First-principles data

When Hg3Se2S (Cc) is calculated with r2SCAN+rVV10, the net spin moment is 0.00 Bohr magnetons per atom.
We ran r²SCAN on CaZr4Te2Se6 (C2/m) and found that its net spin moment is 0.00 Bohr magnetons per atom.